Calculated properties

r²SCAN run on ZrTiGeSi3 [C2] finished: average volume per atom = 15.8 Å³/atom
vdW-DF3-opt1 run on rhombohedral YPdSi2 [R-3m, No. 166] finished: average volume per atom = 17.9 Å³/atom
BEEF-vdW run on CuPt-ordered InGaP2 [R3m], +1% biaxial strain in the (10-10) plane finished: average volume per atom = 24.2 Å³/atom
LDA run on tetragonal Nb2Co [I4/mcm, No. 140] finished: average volume per atom = 14.9 Å³/atom
GFN1-xTB (tight binding) run on rhombohedral SnSi4 [R-3m, No. 166] finished: average volume per atom = 23.7 Å³/atom
HSE06+D3(BJ) run on PtPdTe3S [P3m1] finished: average volume per atom = 21.0 Å³/atom
PBEsol run on tetragonal Hf3TiCN3 [I4mm, No. 107] finished: average volume per atom = 11.2 Å³/atom
HSEsol run on orthorhombic Sr2AgAuPd2Si4 [C222, No. 21] finished: average volume per atom = 18.7 Å³/atom